Computed values

1. CuClF2 (P-1): r2SCAN+rVV10 m*e (∥ layers) 12 mₑ, density of states effective mass for electrons 12 mₑ, effective density of states for electrons at T = 300 K 1e+21 cm^-3, gap to the next-higher conduction band in the same spin channel 0.00 eV, ΔE from CBM to opposite-spin CBM 0.89 eV, mh* 2.1 mₑ
2. orthorhombic elemental antimony (Imm2, #44): r2SCAN+rVV10 ΔEf 0.14 eV per atom; vs experiment: Sb (amorphous, IV explosive): formation enthalpy 2.54 kcal/mol (298 K)
3. monoclinic Bi3CuS5 (C2/m, #12): HSE06 calculated smallest valence-to-conduction band separation at the same k-point 0.76 eV, calculated band gap including spin-orbit coupling 0.35 eV, calculated lowest direct bandgap including spin-orbit interaction 0.37 eV
4. hexagonal Zr6CoSe2 (P-62m, #189): r2SCAN unscreened Drude plasma frequency ħω_p 3.16 eV, smallest eigenvalue of the unscreened plasma frequency tensor 1.76 eV, position of the lowest plasmon resonance 11.69 eV, negative of the ratio of the real to the imaginary part of the permittivity at 633 nm 0.06, solar absorptance of an opaque sample 41 %, visible light transmission (VLT) through a 10 nm film 22 %
5. La2CoGaSb (P4/mmm): r2SCAN+rVV10 average net Bader charge per La atom 1.30 e, average net Bader charge per Co atom -0.96 e, average net Bader charge per Ga atom -0.12 e, average net Bader charge per Sb atom -1.52 e
6. tetragonal HfCoNi2 (P4/mmm, #123): r2SCAN magnitude of e²qQ/h at the Co site 7.24 MHz, maximum cobalt nuclear quadrupole resonance (NQR) frequency 1.55 MHz, EFG Vzz (Ni) 1.53 ×10²¹ V/m², nickel electric field gradient (EFG) asymmetry parameter 0.80, magnitude of e²qQ/h at the Ni site 6.01 MHz, maximum nickel nuclear quadrupole resonance (NQR) frequency 3.31 MHz
7. MoGaB (Cmcm): r2SCAN B–B nearest-neighbor distance 1.81 Å, nearest-neighbour Ga–B distance 2.32 Å, nearest-neighbour Mo–B distance 2.33 Å
8. rhombohedral Cs2Zn3PuF12 (R-3m, #166): r2SCAN net spin moment 0.22 μ_B/atom
9. tetragonal CuGa4Al (I4/mcm, #140): r2SCAN unscreened Drude plasma frequency ħω_p 7.02 eV, smallest eigenvalue of the unscreened plasma frequency tensor 6.20 eV, position of the lowest plasmon resonance 14.60 eV, negative of the ratio of the real to the imaginary part of the permittivity at 633 nm 0.85, solar absorptance of an opaque sample 19 %, visible light transmission (VLT) through a 10 nm film 8 %
10. KCoFe2Br8 (P1): r2SCAN+U+rVV10 ΔEf -0.86 eV per atom
11. YMgAl (Imma): r2SCAN average net Bader charge per Y atom 1.31 e, average net Bader charge per Mg atom 1.19 e, average net Bader charge per Al atom -2.50 e
12. triclinic Pd4Cu2Zn (P1, #1): r2SCAN average net Bader charge per Pd atom -0.22 e, average net Bader charge per Cu atom 0.18 e, average net Bader charge per Zn atom 0.51 e
13. tetragonal Sr2LaRh4Sn3 (P-4m2, #115): r2SCAN electronic DOS at the Fermi energy 0.48 per eV per atom
14. Ca2YRh9 (R-3m): r2SCAN width of the hyperbolic region 0.00 eV, avg. Im ε_inter for λ from 800 to 2500 nm 60
15. monoclinic TlAgZrSe3 (P2_1/m, #11): r2SCAN+rVV10 average net Bader charge per Tl atom 0.61 e, average net Bader charge per Ag atom 0.18 e, average net Bader charge per Zr atom 2.02 e, average net Bader charge per Se atom -0.93 e
16. orthorhombic Zr6Co5Ru (Cmmm, #65): r2SCAN average net Bader charge per Zr atom 1.38 e, average net Bader charge per Co atom -1.28 e, average net Bader charge per Ru atom -1.90 e